Formula; Symmetry; Case; Functional; Remark; Result
fluorinated wurtzite ZnO(10-10), with 11.9 F per nm²; -; "band of the antisymmetric Zn-F stretch of F bonded to two Zn (mixed with the antisymmetric Zn-O stretch of O bonded to four Zn; antisymmetric Zn-F stretch of F bonded to three Zn; 9 modes per cell), cell area 1.3 nm²"; r2SCAN+rVV10; not checked against measurements; out-of-plane IR intensity per cell 4.7 km/mol
amorphous In-Ga oxide (In:Ga = 1:1); -; O atom (bonded to 1 In and 2 Ga at 1.87 to 2.17 Å), defect-free, quenched sample 7; r2SCAN; "such values missed their lab check; a learned potential made the glass"; "C_Q(¹⁷O) -3.93 MHz; ηQ 0.66"
defective α-AlF₃(01-12) surface with one AlF₃ added as an ad-unit; -; ligand transfer F* + SnCl4 → Cl* + SnFCl3, which hands Cl to the added Al atom (originally bonded to 5 F), 1.92 nm² surface cell; r2SCAN+rVV10; -; "ZPE correction to the activation energy from the adsorbed state -0.03 eV; ZPE correction to ETS (referenced to separated reactants) 0.00 eV; ZPE correction to the adsorption energy before reaction 0.03 eV; ZPE(separated products) − ZPE(separated reactants) -0.01 eV"
CH₃OH(ads) → CH₂OH(ads) + H(ads) on HfN(100) with mixed Hf/N termination; -; -; optB88-vdW//rev-vdW-DF2; not checked against measurements; ΔrE for separately adsorbed species -0.37 eV
gas-phase formation of W(CH₃O)₂F₄ and HF from W(CH₃O)F₅ and CH₃OH by protonolysis; -; -; ωB97X-D3(BJ); -; "d(W-F) for the reacting bond of reactant 1 1.85 Å; Mayer bond order (MBO) of the reactive W–F bond in the first reactant 1.04; W Hirshfeld charge (first reactant) 0.94 e; length of the hydrogen–oxygen bond that reacts in the second reactant 0.96 Å; Mayer bond index for the H-O bond that reacts in the second reactant 0.98"
dissociation of SiH₃CH₃* into SiH₂CH₃* and H* on the Si-terminated (112) surface of tetragonal WSi₂ precovered with 14.5 Si/nm²; -; surface cell area 1.24 nm²; harmonic transition-state theory on rev-vdW-DF2; "this method missed its lab check on clean surfaces' barriers; the surface itself rearranges; the layer rearranges into a lower form than its reference; the search may have missed a lower arrangement of the layer"; log10 of the fraction of gas-phase collisions with the surface that lead to reaction at 300 °C -1.9
TiSi₂ (titanium disilicide); Cmcm; vacancy-mediated migration of Ga, on the Si site, paired with a V_Si, axes a < c < b, rich limits from the pure elements or spontaneous vacancy formation, competing phases ignored; r2SCAN; "this method missed its lab check; diffusion in real samples may be far faster"; "Q with thermal equilibrium vacancies (Ti-rich limit) 0.94 eV; Q with thermal equilibrium vacancies (Si-rich limit) 1.65 eV"
protonolysis reaction RuF₅ + (CH₃)₃CNH₂ → Ru((CH₃)₃CNH)F₄ + HF in the gas phase; -; -; ωB97M-V//ωB97X-D3(BJ); this method missed its lab check on transition metals' reaction enthalpies; "ΔH_rxn at 298 K -139.4 kJ/mol; reaction free energy ΔG at 100 °C and 1 bar -123.3 kJ/mol; reaction free energy ΔG at 200 °C and 1 bar -118.6 kJ/mol; reaction free energy ΔG at 300 °C and 1 bar -114.1 kJ/mol; reaction free energy ΔG at 400 °C and 1 bar -109.6 kJ/mol"
zinc-blende Ge₀.₅Si₀.₅; F-43m; Ta dopant on a Si site (Ta_{Si}); r2SCAN with HSE06 band edges; "spin-orbit coupling matters here, and is left out; less sure for a partly filled d or f shell"; "acceptor ionization energy (0/−) 0.67 eV; (0/−) thermodynamic transition level below the conduction band edge 0.43 eV"
hydroxylated MgO (111) surface carrying 13.1 bridging OH per square nanometre; -; "reaction O-Mg(C5H5)* + O3 → O-Mg(C5H5O3)* (oxidant's insertion; following O-H* + MgCp2 → O-Mg(C5H5)* + CpH; the grafted Mg is bonded to one O and two OH of the surface), 0.91 nm² surface cell"; HSE06-D3(BJ)//r2SCAN+rVV10; not checked against measurements; reaction energy from separated reactants to product -1.35 eV
bare tetragonal SrTiO3(001), TiO2-ended; -; ordered monolayer of the phosphonic acid C6H7O3P (R-PO(OH)2 → RPO3H* + H*, R = phenyl, H* on a surface anion); rev-vdW-DF2; "not checked against measurements; a small difference, which magnifies errors"; differential reaction energy per molecule from 2.20 to 3.30 molecules/nm² (negative = favorable) -3.4 eV
pristine monoclinic HfO₂(-111); -; "C atom (in C4H10Ga; bonded to 3 H and C; 2.2 Å above the adsorbate-free surface's top heavy atom) of the adsorbed product of the step GaEt3 → GaEt2* + Et*, adsorption density 0.76 nm⁻²"; HSE06 ΔSCF on r2SCAN+rVV10 geometries; "its lab check passed, but had no case like this; the product may have lower forms"; C 1s core ionization energy (relative to the vacuum level of the surface with no adsorbate, calibrated using one experimental peak) 289.68 eV
non-crystalline In–Ga–Zn oxide with [In]:[Ga]:[Zn] = 3:1:2; -; "In atom (bonded to 6 O; 2.81 Å from the defect) at interstitial H (charge -1; as H on metal; nearest metals Zn at 1.7 Å, In at 1.9 Å, In at 2.2 Å, In at 2.8 Å and In at 3.2 Å)"; r2SCAN; "such values missed their lab check, which had only other elements; a learned potential made the glass; usually not the lowest form at this charge"; "¹¹⁵In quadrupolar coupling constant C_Q -143 MHz; ηQ 0.44"
ordered Ga₀.₇₅Al₀.₂₅P; P-43m; C interstitial defect (Cᵢ), atomically ordered alloy; r2SCAN with HSE06 band edges; "a lower state may be missing; a charge may not be stable"; "(2+/+) thermodynamic transition level above the valence band edge 0.17 eV; (2+/+) thermodynamic transition level below the conduction band edge 2.11 eV"
the gas-phase ligand exchange Mo(CH2CHCH2)4 + SiH2Cl2 → Mo(CH2CHCH2)3Cl + SiH2ClCH2CHCH2; -; -; r2SCAN-D4//ωB97X-D3(BJ); not checked against measurements; ΔH_rxn at 298 K 17.2 kJ/mol
amorphous Ga-Zn oxide (Ga:Zn = 1:5); -; "Zn atom (bonded to 5 O; 2.78 Å from the defect) at interstitial H (charge +1; as a hydroxyl; nearest metals Zn at 2.4 Å, Zn at 2.5 Å, Zn at 2.6 Å, Zn at 2.8 Å and Zn at 2.8 Å)"; r2SCAN; "not checked against measurements; a learned potential made the glass; without the cell's charged background, about 0.2 eV higher per unit of positive charge; with the core hole its sign may differ"; "Zn 1s binding energy shift without final-state effects, relative to the Zn average in the defect-free film -0.20 eV; initial-state Zn 1s core-level shift (CLS) from the same atom's binding energy in the pristine structure 0.20 eV"
aqueous [Cu(C7H6N2)(H2O)5]²⁺; -; "octahedral, doublet, ligand bound by 1 ring N, protonated at ring N; ligand, in any protonation state: benzimidazole"; ωB97M-V/SMD//B3LYP-D4 with no outer waters; -; "Cu-N(ring) bond order (Wiberg) 0.29; Cu–Ow Wiberg bond index (min) 0.07; maximum Cu–OH₂ Wiberg bond index 0.17"
OH-terminated α-cristobalite SiO₂(101) with 4.9 single Si-OH groups per nm²; -; band of the bend of OH bonded to Hf and Ti (one mode per cell) at the reacting site after the step Hf-O-H* + TiCl4 → Hf-O-TiCl3* + HCl (earlier: HfCl4 binds at O-H and loses Cl as HCl, then H2O replaces the grafted group's Cl with OH, releasing HCl (three times)), cell area 1.6 nm²; r2SCAN+rVV10; the product may have lower forms; contribution of the assigned motion to the band 63 %
non-crystalline In-Zn oxide of metal composition In:Zn = 1:2; -; Zn atom (bonded to 4 O at 1.92 to 2.04 Å) (the higher in coupling of 2 such), melt-quench model no. 7, without defects; HSE06 on r2SCAN geometries; "such values missed their lab check; a learned potential made the glass"; ⁶⁷Zn quadrupole coupling constant (C_Q) 15.6 MHz
reaction Al(C₂H₅)₂Cl* → Al(C₂H₅)Cl* + C₂H₅* on Al/Cu-terminated η2-CuAl(001) (axes b < c < a); -; -; rev-vdW-DF2; "this method missed its lab check; no saddle was found on the path"; "Ea along the proposed path (from the adsorbed reactant) 0.15 eV; E_max(proposed path) − E(gas-phase reactant) -1.65 eV"
GaAs (gallium monoarsenide); -; defect pair of a N dopant on an As site and a H interstitial defect (N_{As}–Hᵢ), net spin moment: 1 μB for charge 0, 0 μB for charge -1, metastable defect configuration for charge 0; HSE06; "one vibration describes it poorly; from an extrapolated curve; such barriers missed their lab check, and real ones can be far lower"; "Eb (Marcus), electron capture, q = 0 0.01 eV; hole capture barrier Eb (classical, CCD, initial charge state q = -1) 0.01 eV; non-radiative hole-capture barrier by Marcus theory, starting from charge state -1 0.00 eV"
non-crystalline In-Ga oxide of metal composition In:Ga = 1:2; -; O atom (bonded to 3 Ga at 1.86 to 1.91 Å), melt-quench model no. 3, without defects; r2SCAN; "such values missed their lab check; a learned potential made the glass"; "C_Q(¹⁷O) 4.39 MHz; ηQ 0.38"
Si(111) covered with hydrogen except at the reacting site; -; "band of the rock of SiH2 bonded to Cl and Si (mixed with the motion of the slab's own bonds; one mode per cell) at the reacting site after the step SiH2Cl2(g) → SiH2Cl* + Cl* (at two neighbouring top atoms (bare Si and bare Si)), cell area 1.2 nm²"; r2SCAN+rVV10; "not checked against measurements; the product may have lower forms"; out-of-plane IR intensity per cell 0.3 km/mol
Mo(110), with half a layer of O in threefold hollows (2×1); -; "Si atom (in SiH3; bonded to 3 H, and to O of the surface) of the adsorbed product of the step SiH3(NiPr2) → SiH3* + NiPr2*, coverage 0.89 per nm²"; RPBE ΔSCF on r2SCAN+rVV10 geometries; "not checked against measurements; the product may have lower forms"; Si 2p3/2 CLS (reference: Si bonded to 3 H and N in SiH₃(NiPr₂) gas, WF of the adsorbate-free surface added) -0.07 eV